Crystal & Symmetry & System & Functional & Site spin magnetisation (Voronoi-cell integration) [electrons] \\
\hline
monoclinic hafnium(IV) oxide & P2_1/c & defect pair of a substitutional Y impurity at the Hf site and a substitutional Sn impurity at the Hf site (Y_{Hf}–Sn_{Hf}), charge 0, spin 1/2, about C1 symmetry, nucleus: Hf with 7 O at 2.00 to 2.32 Å, 2.16 Å from the atom with the most spin & r2SCAN on HSE06 geometries & -0.013 \\
4H-carborundum & P6_3mc & defect pair of a C self-interstitial and a substitutional Sc impurity at the Si site (C_{i}–Sc_{Si}), 4H polytype, charge -2, spin 1/2, on the quasi-cubic site of Si, about Cs symmetry, nucleus: Si with 4 C at 1.73 to 1.88 Å, 1.73 Å from the atom with the most spin, mean of 2 alike & r2SCAN on HSE06 geometries & 0.023 \\